First-principles data

PET-OMat-S (machine-learned potential) predicts that TiSi2C3 [I-4m2, No. 119] has a cell volume per atom of 11.4 Å³ per atom.

LAK gives GeSi2C3 [P3m1] a formation energy of 0.12 eV per atom.

PBE+D3(BJ) gives AlAsS2Se2 [P-4, No. 81] (+2% uniaxial strain along [110], other dimensions held) a calculated band gap of 1.24 eV.

r²SCAN+SOC predicts that Ti3AlSi [Pm-3m] (remark: doubtful: it includes the strain energy of another functional's geometry) has a formation energy of 0.12 eV per atom.